DFT results

Compound, Case, Method, Remark, Result
a Si dangling bond (backed by two Si and one O) near the interface of Al2O3 on Si(001), "0.6 Å into the Si from interface 1, the upper (001) face of Si against Al2O3, total charge 0, reaction: Si-H + NH3 → Si-NH2 + H2", r²SCAN+rVV10, one path at one site in one model; the bonds that change differ from those named; not checked against measurements, initial-state energy relative to the isolated neutral passivated site and gas-phase NH3 -0.10 eV; relative energy of the transition structure (zero: neutral passivated defect alone + gaseous NH3) 0.90 eV
Si dangling bond backed by three Si atoms near the interface of SiO2 on Si0.75Ge0.25(001) under strain to Si, "0.8 Å into the Si0.75Ge0.25 from interface 2, total charge 0, reaction: Si-H + NH3 → Si-NH2 + H2", DFT (r2SCAN), one path at one site in one model; not checked against measurements, initial-state energy relative to the isolated neutral passivated site and gas-phase NH3 0.56 eV; relative energy of the transition structure (zero: neutral passivated defect alone + gaseous NH3) 1.59 eV; product-state energy referenced to the isolated neutral passivated defect and gaseous NH3 0.64 eV